Formula & Symmetry & Case & Method & Remark & Result \\
\hline
thermal ALD of NiAl on Al/Ni-terminated NiAl(110) from Ni(EtCp)2, then Al(CH3)2Cl, then H2 & - & doses: 10 Pa for 2 s then 100 Pa for 10 s then 100 Pa for 10 s, with 5 s purges & a mean-field microkinetic model on RPBE//rev-vdW-DF2 (worse than guessing on published processes) & this model missed its lab check; growth from the precursor alone may be false; the model has no sink for the precursor's carbon, so any that stays limits growth; no growth of NiAl; that may be false, as this functional puts deposition too far uphill & net growth per cycle of aluminum at a deposition temperature of 100 °C 0.00 atoms/nm²; net growth per cycle of nickel at a deposition temperature of 100 °C 0.00 atoms/nm² \\
a-InGaZnO$_4$ at a low density of 4.75 g/cm³ & - & O atom (bonded to 1 In and 2 Zn; 3.98 Å from the defect) at interstitial H (charge +1; as a hydroxyl; nearest metals Zn at 2.6 Å, Zn at 2.6 Å and In at 3.1 Å) & LAK on r²SCAN geometries & such values missed their lab check; a learned potential made the glass & ¹⁷O quadrupolar coupling constant C_Q 4.70 MHz \\
fluorinated rutile SnO$_2$(110) surface with F coverage of 9.3 nm⁻² & - & reaction SnCl3* + F* → Sn vacancy + SnFCl3(g) at a top Sn atom (originally bonded to 5 O and 1 F), 1.29 nm² cell & rev-vdW-DF2//r²SCAN+rVV10 & not checked against measurements; a state may be metastable; sensitive to the slab's thickness & desorption energy (E$_{des}$) of the etch product 1.98 eV \\
alpha-quartz SiO$_2$ & - & Si-site Sc (Sc$_{\mathrm{Si}}$), charge 0, spin 1/2, about C1 symmetry, nucleus: Si with 4 O at 1.60 to 1.63 Å, 3.47 Å from the atom with the most spin & PBEsol on HSE06 geometries & HSE06, which gave the structure, may spread the hole too far & atomic spin population (Voronoi partitioning) 0.000 electrons \\
an isolated pair of neutral Co and Cd atoms & - & lowest electronic state found, relative to the separate atoms & scalar-relativistic PBE0 & not checked against measurements & energy relative to the separated atoms at R = 0.7 Å 594.0 eV; energy relative to the separated atoms at R = 0.8 Å 355.6 eV; energy relative to the separated atoms at R = 0.9 Å 224.2 eV; energy relative to the separated atoms at R = 1 Å 145.0 eV; energy relative to the separated atoms at R = 1.1 Å 94.46 eV; energy relative to the separated atoms at R = 1.2 Å 61.78 eV \\
an isolated pair of neutral Na and Ba atoms & - & lowest electronic state found, spin-unrestricted & scalar-relativistic r²SCAN & - & 2M_S at R = 1.1 Å 1; 2M_S at R = 1.2 Å 1; 2M_S at R = 1.3 Å 1; 2M_S at R = 1.4 Å 1; 2M_S at R = 1.5 Å 1; 2M_S at R = 3.25 Å 1 \\
OH-terminated amorphous Al$_2$O$_3$ (7.2 OH nm⁻²) & - & reaction C2H5O* + H2O → EtOH + OH* at a full inhibitor layer of ethanol (bound by EtOH + OH* → C2H5O* + H2O; 5.4 per nm²), 1.11 nm² cell, gas at 10 Pa & transition-state theory on rev-vdW-DF2//r²SCAN+rVV10 & r2SCAN+rVV10 missed its lab check on layers' densities and losses; one patch of a glass that a learned potential made; the reference surface relaxed to a lower form; the slab has a lower form & Arrhenius activation energy of the reaction from the adsorbed state at 250 °C 0.74 eV; log10 of the forward rate constant from the adsorbed state (s⁻¹) at 250 °C 5.2; log10 k$_r$ (reverse reaction, k$_r$ in s⁻¹) at 250 °C 12.6; log10 of the reaction probability per surface collision at 250 °C -4.6 \\
isolated neutral Sc–Pd atom pair & - & lowest electronic state found, classical scattering by the repulsive part of the potential, by centre-of-mass energy & scalar-relativistic LDA & not checked against measurements & transport cross-section σ$_{tr}$ at E = 100 eV 3.75 Å²; transport cross-section σ$_{tr}$ at E = 300 eV 2.40 Å²; transport cross-section σ$_{tr}$ at E = 1000 eV 1.35 Å²; transport cross-section σ$_{tr}$ at E = 3000 eV 0.686 Å² \\
OH-terminated amorphous HfO$_2$ (6.7 OH nm⁻²) & - & H2 adsorbed on a full inhibitor layer of (dimethylamino)trimethylsilane (bound by SiMe3(NMe2) + H* → SiC3H9* + C2H7N; 2.5 per nm²), 1.19 nm² cell, gas at 10 Pa & transition-state theory on HSE06-D3(BJ)//r²SCAN+rVV10 & r2SCAN+rVV10 missed its lab check on layers' densities and losses; one patch of a glass that a learned potential made & log10(θ) at adsorption-desorption equilibrium for the intact molecule, 250 °C, reactions ignored -7.5 \\
amorphous 1:2:1 indium-gallium-zinc oxide & - & interstitial H (charge 0; as H on metal; nearest metals Zn at 1.8 Å, Ga at 2.2 Å, In at 3.2 Å, In at 3.3 Å and Ga at 3.3 Å) & LAK on r²SCAN geometries & not checked against measurements; a learned potential made the glass; the structure isn't a minimum in HSE06; this form is never the stable one in HSE06 & standard deviation of the full EPR spectrum due to In, Ga and H hyperfine splittings 18.7 mT; standard deviation of the complete electron paramagnetic resonance line shape from hyperfine coupling to all indium, gallium and hydrogen nuclei but the single largest contributor 6.9 mT; participation ratio (PR) of the spin density as a fraction of a roughly 170-atom cell 0.026 \\
3C-SiC & F$\bar{4}$3m & Si-site Ag (Ag$_{\mathrm{Si}}$), neutral, 3 unpaired electrons & HSE & from a small supercell, whose images affect the defect strongly & d(Ag–C) for the 4 closest C atoms 2.13 Å; Ag–C stretching force constant for the 4 nearest C neighbors 6.3 eV/Å² \\
hexagonal GaN & - & H–N complex (H$_{\mathrm{i}}$–N$_{\mathrm{i}}$), charge 0, atom: N with 1 N at 1.44 Å and 2 Ga at 1.86 Å, bonded to the defect's own N & PBEsol ΔSCF on r²SCAN geometries & such values missed their lab check & ΔE$_B$(N 1s) relative to the perfect crystal -0.07 eV \\
amorphous In-Ga-Zn oxide (In:Ga:Zn = 3:1:1) & - & O atom (bonded to 1 In and 2 Ga; to 2 In and 2 Ga without the defect; 1.95 Å from the defect) at an O vacancy (charge +2; the missing O was bonded to 1 In and 2 Ga; nearest metals Ga at 2.0 Å, In at 2.1 Å, Ga at 2.3 Å, Zn at 2.7 Å and In at 3.4 Å) & r²SCAN & not checked against measurements; a learned potential made the glass; without the cell's charged background, about 0.2 eV higher per unit of positive charge; with the core hole its sign may differ & O 1s binding energy shift in the initial-state approximation, relative to the O mean in the pristine film 0.90 eV; O 1s binding energy shift without final-state effects, relative to the same atom in the absence of the defect 0.34 eV \\
scission of surface-bound CHC into surface-bound CH and a carbon adatom on Rh(111) & - & - & harmonic transition-state theory on optB88-vdW//rev-vdW-DF2 & the same calculation in rev-vdW-DF2 missed its lab check on barriers & log₁₀ of the forward rate constant k$_f$ (s⁻¹) at 200 °C 3.7; log₁₀ of the forward rate constant k$_f$ (s⁻¹) at 300 °C 5.2; log₁₀ of the forward rate constant k$_f$ (s⁻¹) at 400 °C 6.3; log10 k$_b$ (s⁻¹ per site, unit coverages) at 300 °C 1.5 \\
F-loss channel forming TiF$_3$⁻ in DEA to gaseous TiF$_4$ & - & - & CCSD(T)//ωB97X-D3(BJ) & not checked against measurements; spin-contaminated & thermodynamic threshold (T = 0 K) 4.78 eV \\
interstitial H in amorphous In-Zn-O with an In/Zn atomic ratio of 1/5 & - & 150-atom sample no. 1 & r²SCAN & a learned potential made the glass; the activation energy is too high, to judge by measurements & percolation barrier for migration, referenced to the deepest site, charge +1 1.25 eV \\